Calculated properties

The band of the symmetric C-H stretch of CH3 bonded to C (one mode per cell) at the reacting site after the step O-SiMe3* + ZnEt2 → O-ZnEt* + SiMe3Et (earlier: SiMe3(NMe2) binds at O-H and loses NMe2 as HNMe2) on α-cristobalite SiO2(101) with 4.9 single silanols per nm² (1.6 nm² cell) was studied in DFT-PBEsol (remark: the product may have lower forms), where its ⟨d⟩ of the stretching bonds equals 1.104 angstrom.

Within rev-vdW-DF2, the band of the C-H stretch of CH bonded to two C and two Mo (the lower in wavenumber of 2 such; one mode per cell) at the reacting site after the step aniline → NHPh* + H* (aniline dissociates at a bond to H) on bare Mo(110) surface (cell area 1.1 nm²) (remark: the product may have lower forms) is found to have a ⟨d⟩ of the stretching bonds of 1.116 angstrom.

The band of the O-C stretch of CH3 bonded to O (2 modes per cell) at the reacting site after the step N-H* + SiPh(OMe)3 → N-SiPh(OMe)2* + MeOH on (0001)-oriented β-Si₃N₄ with 6.0 NH₂ and 6.0 NH surface species per nm² (cell area 1.5 nm²) was studied in DFT-PBEsol (remark: the product may have lower forms), where its ⟨d⟩ of the stretching bonds equals 1.420 angstrom.

The band of the O-H stretch of weakly hydrogen-bonded OH bonded to two Hf (one mode per cell) at the reacting site after the step O-H* + O-HfCl3* → (O)2HfCl2* + HCl (earlier: HfCl4 binds at O-H and loses Cl as HCl) on OH-terminated amorphous HfO₂ (6.7 OH nm⁻²) (cell area 1.2 nm²) was studied in DFT-PBEsol (remark: one small patch, and a learned potential made the glass; the product may have lower forms), where its ⟨d⟩ of the stretching bonds equals 0.986 angstrom.

Within DFT-PBEsol, the band of the antisymmetric C-H stretch of CH3 bonded to C (6 modes per cell) at the reacting site before the step O-H* + O-SiH2(NHtBu)* → (O)2SiH2* + tBuNH2 (earlier: SiH2(NHtBu)2 binds at O-H and loses NHtBu as tBuNH2) on OH-terminated amorphous InGaZnO₄ (6.9 OH nm⁻²) (cell area 1.2 nm²) (remark: one small patch, and a learned potential made the glass) is found to have a ⟨d⟩ of the stretching bonds of 1.104 angstrom.

Within r²SCAN+rVV10, the band of the symmetric Ge-H stretch of GeH3 bonded to Ge (one mode per cell) at the reacting site after the step Ge2H6(g) → Ge2H5* + H* (at the two atoms of one dimer (bare Si and bare Ge)) on otherwise H-terminated Si(001)-2×1 (cell area 2.4 nm²) (remark: the product may have lower forms) is found to have a ⟨d⟩ of the stretching bonds of 1.530 angstrom and a Cartesian IFC between the bonded atoms in the bond direction of 15.6 eV/Å².

Within DFT-PBEsol, the band of the antisymmetric C-H stretch of CH3 bonded to C (6 modes per cell) at the reacting site after the step Si-H* + Hf(NEtMe)4 → Si-Hf(NEtMe)3* + HNEtMe on H-terminated Si₀.₅Ge₀.₅(100)-(2×1) (one H per dimer atom) (cell area 1.2 nm²) (remark: one random arrangement of the alloy; the product may have lower forms) is found to have a ⟨d⟩ of the stretching bonds of 1.103 angstrom.

The band of the Mo-Cl stretch of Cl bonded to Mo (one mode per cell) at the reacting site after the step MoO2Cl2 → MoO2Cl* + Cl* on bare Rh(111) surface (cell area 1.0 nm²) was studied in r²SCAN+rVV10 (remark: the product may have lower forms), where its ⟨d⟩ of the stretching bonds equals 2.263 angstrom and its Cartesian IFC between the bonded atoms in the bond direction equals 14.2 eV/Å².